GaZn₂AuSr (space group Fmm2, no. 42) was studied in HSE06, where its computed band gap equals 0.00 eV. The (001) surface of Cu4MnTe4 (space group I-42m) (5.9 Å film) was studied in BEEF-vdW, where its net magnetic moment equals 0.37 μB per atom.